{"formula": "oxygen vacancy in low-density amorphous InGaZnO4 (4.75 g/cm³)", "case": "number of atoms: 168, sample index: 2", "xc": "HSE06 hybrid DFT", "remark": "a learned potential made the glass; not checked against measurements; the highest saddle's energy is only estimated", "minimax barrier for long-range diffusion starting at the lowest-energy site, charge state +2 [eV]": 1.83}
{"formula": "an O vacancy in amorphous In-Ga-Zn oxide (In:Ga:Zn = 3:2:1)", "case": "174-atom sample no. 5", "xc": "r2SCAN meta-GGA", "remark": "a learned potential made the glass; not checked against measurements", "minimax barrier for long-range diffusion starting at the lowest-energy site, charge state +2 [eV]": 1.23}
{"formula": "H_i defect in amorphous In-Ga oxide, cation ratio In:Ga = 1:1", "case": "number of atoms: 180, sample index: 5", "xc": "DD-PBE0", "remark": "a learned potential made the glass; the activation energy is too high, to judge by measurements", "minimax barrier for long-range diffusion starting at the lowest-energy site, charge state +1 [eV]": 1.50}
{"formula": "oxygen vacancy in amorphous In–Ga–Zn–O (In:Ga:Zn = 1:1:4)", "case": "number of atoms: 156, sample index: 3", "xc": "HSE06 (relaxed in HSE06)", "remark": "a learned potential made the glass; not checked against measurements; the highest saddle's energy is only estimated", "minimax barrier for long-range diffusion starting at the lowest-energy site, charge state +2 [eV]": 1.48}
{"formula": "interstitial H in amorphous In-Ga-Zn oxide (In:Ga:Zn = 5:1:6)", "case": "mean over samples", "xc": "HSE06 hybrid DFT", "remark": "a learned potential made the glass; the activation energy is too high, to judge by measurements", "minimax barrier for long-range diffusion starting at the lowest-energy site, charge state +1 [eV]": 1.16}
{"formula": "H_i defect in amorphous Ga-Zn oxide, cation ratio Ga:Zn = 1:1", "case": "number of atoms: 162, sample index: 7", "xc": "DD-PBE0", "remark": "a learned potential made the glass; the activation energy is too high, to judge by measurements", "minimax barrier for long-range diffusion starting at the lowest-energy site, charge state +1 [eV]": 1.35}
{"formula": "H_i defect in amorphous In-Ga oxide, cation ratio In:Ga = 2:1", "case": "number of atoms: 180, sample index: 4", "xc": "HISS", "remark": "a learned potential made the glass; the activation energy is too high, to judge by measurements", "minimax barrier for long-range diffusion starting at the lowest-energy site, charge state +1 [eV]": 1.21}
{"formula": "interstitial H in amorphous In-Zn oxide (In:Zn = 1:2)", "case": "156-atom sample no. 7", "xc": "DD-PBE0", "remark": "a learned potential made the glass; the activation energy is too high, to judge by measurements; a lower path may be missing", "minimax barrier for long-range diffusion starting at the lowest-energy site, charge state +1 [eV]": 1.31}
{"formula": "interstitial H in amorphous In-Ga-Zn oxide (In:Ga:Zn = 1:4:1)", "case": "174-atom sample no. 2", "xc": "DD-PBE0", "remark": "a learned potential made the glass; the activation energy is too high, to judge by measurements", "minimax barrier for long-range diffusion starting at the lowest-energy site, charge state +1 [eV]": 1.47}
{"formula": "H_i defect in amorphous In-Zn oxide, cation ratio In:Zn = 1:3", "case": "mean across samples", "xc": "HSE06 (relaxed in HSE06)", "remark": "a learned potential made the glass; the activation energy is too high, to judge by measurements", "minimax barrier for long-range diffusion starting at the lowest-energy site, charge state +1 [eV]": 1.40}
{"formula": "interstitial H in a non-crystalline In-Ga-Zn mixed oxide (In:Ga:Zn = 1:3:6 by moles of metal)", "case": "number of atoms: 154, sample index: 6", "xc": "r2SCAN meta-GGA", "remark": "a learned potential made the glass; the activation energy is too high, to judge by measurements", "minimax barrier for long-range diffusion starting at the lowest-energy site, charge state +1 [eV]": 1.03}
{"formula": "H at an interstitial site in a-Ga2O3", "case": "number of atoms: 180, sample index: 3", "xc": "HSE06 hybrid DFT", "remark": "a learned potential made the glass; the activation energy is too high, to judge by measurements", "minimax barrier for long-range diffusion starting at the lowest-energy site, charge state +1 [eV]": 1.33}
{"formula": "O-vacancy defect in an a-Ga-Zn-O film composition of Ga:Zn = 2:1 (atomic)", "case": "number of atoms: 168, sample index: 7", "xc": "r2SCAN meta-GGA", "remark": "a learned potential made the glass; not checked against measurements; corrected for the glass's own relaxation", "minimax barrier for long-range diffusion starting at the lowest-energy site, charge state +2 [eV]": 1.65}
{"formula": "oxygen vacancy in amorphous In–Ga–Zn–O (In:Ga:Zn = 4:2:3)", "case": "number of atoms: 168, sample index: 2", "xc": "DD-PBE0", "remark": "a learned potential made the glass; not checked against measurements", "minimax barrier for long-range diffusion starting at the lowest-energy site, charge state +2 [eV]": 1.35}
{"formula": "interstitial H in amorphous In-Ga-Zn oxide (In:Ga:Zn = 1:3:2)", "case": "mean over samples", "xc": "r2SCAN meta-GGA", "remark": "a learned potential made the glass; the activation energy is too high, to judge by measurements", "minimax barrier for long-range diffusion starting at the lowest-energy site, charge state +1 [eV]": 1.36}
{"formula": "interstitial H in a non-crystalline In-Ga-Zn mixed oxide (In:Ga:Zn = 2:3:1 by moles of metal)", "case": "number of atoms: 174, sample index: 2", "xc": "DD-PBE0", "remark": "a learned potential made the glass; the activation energy is too high, to judge by measurements", "minimax barrier for long-range diffusion starting at the lowest-energy site, charge state +1 [eV]": 1.48}
{"formula": "O-vacancy defect in an a-In-Zn-O film composition of In:Zn = 2:1 (atomic)", "case": "mean across samples", "xc": "r2SCAN meta-GGA", "remark": "a learned potential made the glass; not checked against measurements", "minimax barrier for long-range diffusion starting at the lowest-energy site, charge state +2 [eV]": 1.12}
{"formula": "O-vacancy defect in an a-In-Zn-O film composition of In:Zn = 5:1 (atomic)", "case": "number of atoms: 174, sample index: 7", "xc": "HSE06 (relaxed in HSE06)", "remark": "a learned potential made the glass; not checked against measurements; the highest saddle's energy is only estimated; corrected for the glass's own relaxation", "minimax barrier for long-range diffusion starting at the lowest-energy site, charge state +2 [eV]": 0.82}
{"formula": "O-vacancy defect in an a-In-Zn-O film composition of In:Zn = 1:1 (atomic)", "case": "number of atoms: 162, sample index: 4", "xc": "HSE06 hybrid DFT", "remark": "a learned potential made the glass; not checked against measurements; the highest saddle's energy is only estimated", "minimax barrier for long-range diffusion starting at the lowest-energy site, charge state +2 [eV]": 1.46}
{"formula": "interstitial H in a non-crystalline In-Ga-Zn mixed oxide (In:Ga:Zn = 3:1:1 by moles of metal)", "case": "number of atoms: 168, sample index: 8", "xc": "HSE06 hybrid DFT", "remark": "a learned potential made the glass; the activation energy is too high, to judge by measurements", "minimax barrier for long-range diffusion starting at the lowest-energy site, charge state +1 [eV]": 1.58}
{"formula": "oxygen vacancy in amorphous In–Ga–Zn–O (In:Ga:Zn = 2:1:2)", "case": "number of atoms: 161, sample index: 6", "xc": "HSE06 hybrid DFT", "remark": "a learned potential made the glass; not checked against measurements; the highest saddle's energy is only estimated; corrected for the glass's own relaxation", "minimax barrier for long-range diffusion starting at the lowest-energy site, charge state +2 [eV]": 1.65}
{"formula": "interstitial H in amorphous In-Ga oxide (In:Ga = 3:1)", "case": "180-atom sample no. 7", "xc": "DD-PBE0", "remark": "a learned potential made the glass; the activation energy is too high, to judge by measurements", "minimax barrier for long-range diffusion starting at the lowest-energy site, charge state +1 [eV]": 1.27}
{"formula": "oxygen vacancy in amorphous In–Ga–Zn–O (In:Ga:Zn = 2:1:1)", "case": "number of atoms: 171, sample index: 3", "xc": "HSE06 hybrid DFT", "remark": "a learned potential made the glass; not checked against measurements", "minimax barrier for long-range diffusion starting at the lowest-energy site, charge state +2 [eV]": 1.31}
{"formula": "interstitial H in amorphous In-Ga-Zn oxide (In:Ga:Zn = 1:1:2)", "case": "162-atom sample no. 5", "xc": "r2SCAN meta-GGA", "remark": "a learned potential made the glass; the activation energy is too high, to judge by measurements", "minimax barrier for long-range diffusion starting at the lowest-energy site, charge state +1 [eV]": 1.27}
{"formula": "O vacancy in a-In2O3", "case": "number of atoms: 180, sample index: 2", "xc": "HSE06 hybrid DFT", "remark": "a learned potential made the glass; not checked against measurements; corrected for the glass's own relaxation", "minimax barrier for long-range diffusion starting at the lowest-energy site, charge state +2 [eV]": 0.99}
{"formula": "O-vacancy defect in an a-In-Ga-O film composition of In:Ga = 1:2 (atomic)", "case": "mean across samples", "xc": "HSE06 (relaxed in HSE06)", "remark": "a learned potential made the glass; not checked against measurements", "minimax barrier for long-range diffusion starting at the lowest-energy site, charge state +2 [eV]": 1.55}
{"formula": "interstitial H in a non-crystalline In-Ga-Sn mixed oxide (In:Ga:Sn = 4:1:1 by moles of metal)", "case": "number of atoms: 155, sample index: 1", "xc": "HSE06 (relaxed in HSE06)", "remark": "a learned potential made the glass; the activation energy is too high, to judge by measurements", "minimax barrier for long-range diffusion starting at the lowest-energy site, charge state +1 [eV]": 1.46}
{"formula": "interstitial H in a non-crystalline In-Ga-Zn mixed oxide (In:Ga:Zn = 3:1:2 by moles of metal)", "case": "number of atoms: 168, sample index: 7", "xc": "HSE06 hybrid DFT", "remark": "a learned potential made the glass; the activation energy is too high, to judge by measurements", "minimax barrier for long-range diffusion starting at the lowest-energy site, charge state +1 [eV]": 1.45}
{"formula": "interstitial H in a non-crystalline In-Ga-Zn mixed oxide (In:Ga:Zn = 10:1:1 by moles of metal)", "case": "number of atoms: 177, sample index: 1", "xc": "r2SCAN meta-GGA", "remark": "a learned potential made the glass; the activation energy is too high, to judge by measurements", "minimax barrier for long-range diffusion starting at the lowest-energy site, charge state +1 [eV]": 1.66}
{"formula": "H_i defect in amorphous In-Zn oxide, cation ratio In:Zn = 1:5", "case": "number of atoms: 150, sample index: 6", "xc": "HISS", "remark": "a learned potential made the glass; the activation energy is too high, to judge by measurements", "minimax barrier for long-range diffusion starting at the lowest-energy site, charge state +1 [eV]": 1.07}
{"formula": "an O vacancy in amorphous Ga-Zn oxide (Ga:Zn = 1:5)", "case": "150-atom sample no. 1", "xc": "HSE06 (relaxed in HSE06)", "remark": "a learned potential made the glass; not checked against measurements; the highest saddle's energy is only estimated", "minimax barrier for long-range diffusion starting at the lowest-energy site, charge state +2 [eV]": 1.42}
{"formula": "O-vacancy defect in an a-Ga-Zn-O film composition of Ga:Zn = 5:1 (atomic)", "case": "number of atoms: 174, sample index: 1", "xc": "DD-PBE0", "remark": "a learned potential made the glass; not checked against measurements; corrected for the glass's own relaxation; a lower path may be missing", "minimax barrier for long-range diffusion starting at the lowest-energy site, charge state +2 [eV]": 2.01}